Calculations on InBNSb (P3m1) (+1.5% biaxial strain in the (11-20) plane, other dimensions held) with DFT (PBEsol) yield a total density of states (TDOS) at E_F of 0.178 states/eV per atom, a strain-induced change in total energy of 5.437 meV atom⁻¹ and a mean in-plane stress (negative in compression) of 3.317 GPa. With DFT (PBE), we obtain for CuHfN2 (P3m1, no. 156) a D(E) averaged from about 0.2 eV below to about 0.2 eV above E_F of 0.883 states/eV per atom, an average Fermi velocity of 2.439 10⁵ m/s, a Voigt–Reuss–Hill shear modulus of 64.78 GPa, a Young's modulus (Voigt–Reuss–Hill average) of 173.8 GPa, a c11 of 318.5 GPa and a c12 of 143.1 GPa.